Within HSE06 with r²SCAN's spin-orbit shift, 1L-CF/1L-BiOI is found to have a theoretical band gap of BiOI of 2.01 eV and a theoretical band gap of CF of 4.91 eV.
1L-In2Se3-tet/1L-GaSe was studied in HSE06 with r²SCAN's spin-orbit shift, where its theoretical band gap of GaSe equals 2.98 eV and its theoretical band gap of In2Se3-tet equals 1.50 eV.